Computed values

monoclinic Ag2In2Si (silver indium silicide) in #8, at 4 GPa by PBEsol -> cell length a 9.483 angstrom, unit-cell edge length b 4.129 angstrom, lattice constant c 6.661 angstrom, mass density 8.551 g/cm^3, average nearest-neighbour interatomic distance 2.851 angstrom, minimum first-shell distance around In 2.878 angstrom
trigonal CrNiP2 (chromium nickel phosphide) in #164 by PBEsol -> cell length a 3.246 angstrom, lattice constant c 5.314 angstrom, mass density 5.912 g/cm^3, average nearest-neighbour interatomic distance 2.278 angstrom
monoclinic Ge2SeTe in #8, +0.75% uniaxial strain along [010] by r2SCAN -> cell length a 13.59 angstrom, unit-cell edge length b 4.090 angstrom, lattice constant c 11.97 angstrom, mass density 5.602 g/cm^3, average nearest-neighbour interatomic distance 2.663 angstrom, minimum first-shell distance around Te 2.782 angstrom
monoclinic NbTi5O12 (niobium titanium oxide) in #12, -0.8% biaxial strain in the (001) plane by PBEsol -> cell length a 8.746 angstrom, unit-cell edge length b 6.518 angstrom, lattice constant c 7.193 angstrom, mass density 4.614 g/cm^3, average nearest-neighbour interatomic distance 1.941 angstrom, minimum first-shell distance around O 1.910 angstrom
SnCdO2 in P4mm, at 4 GPa by PBE+D3(BJ) -> cell length a 3.926 angstrom, lattice constant c 3.986 angstrom, mass density 7.110 g/cm^3, average nearest-neighbour interatomic distance 2.203 angstrom, ⟨d⟩ from the Cd site to its 4 NNs 2.244 angstrom
orthorhombic MoZrPI in #25 by PBE+D3(BJ) -> cell length a 3.392 angstrom, unit-cell edge length b 3.549 angstrom, lattice constant c 6.805 angstrom, mass density 6.994 g/cm^3, average nearest-neighbour interatomic distance 2.641 angstrom
monoclinic ZnBe3O3S in #6 by PBEsol -> cell length a 4.850 angstrom, unit-cell edge length b 2.990 angstrom, lattice constant c 5.484 angstrom, mass density 3.603 g/cm^3, average nearest-neighbour interatomic distance 1.722 angstrom, cell angle beta (conventional cell) 92.06 degrees
tetragonal B7N6P in #119 by PBEsol -> cell length a 2.636 angstrom, lattice constant c 26.41 angstrom, mass density 3.450 g/cm^3, average nearest-neighbour interatomic distance 1.605 angstrom